{"formula": "Mg₂Ge₂N₃Cl₃", "sg": "R3", "case": "+2.4% biaxial strain in the (10-10) plane", "xc": "PBEsol", "strain-induced change in total energy [meV/atom]": 7.872, "mean in-plane stress σ_∥ (positive = tensile) [GPa]": 3.528}
{"formula": "manganese titanate", "sg": "R3c", "case": "+3% biaxial strain in the (0001) plane", "xc": "MACE-MPA-0 (machine-learned potential)", "strain-induced change in total energy [meV/atom]": 20.68, "mean in-plane stress σ_∥ (positive = tensile) [GPa]": 9.405}